Mo diffusion along the coincidence interface of Ru(0001) with β-Si3N4(0001) (matched at 25:3 surface cells, rotated by 30°, Si3N4 strained by 2.6% and 2.6%) was studied in RPBE (remark: the same calculation in r2SCAN missed its lab check; an idealized interface), where its Em of the Mo–vacancy complex on Ru sites, ∥ [2-1-10] equals 2.41 eV, its Em of the Mo–vacancy complex on Ru sites, ∥ [01-10] equals 2.41 eV, its migration activation energy Em of interstitial(cy) Mo parallel to [2-1-10] equals 2.95 eV and its migration activation energy Em of interstitial(cy) Mo parallel to [01-10] equals 2.95 eV.
Mo diffusion in bulk Ru was studied in RPBE (remark: the same calculation in r2SCAN missed its lab check), where its Mo–V pair migration energy (Ru sites) equals 2.25 eV.